First-principles data

r2SCAN run on Cs2ThBr3Cl2I (Fmm2) (remark: doubtful: the cell and its end members may not have kept one structure) finished: mixing enthalpy with respect to I4mm Cs2ThBr5I and I4mm Cs2ThCl5I = -0.492 meV per atom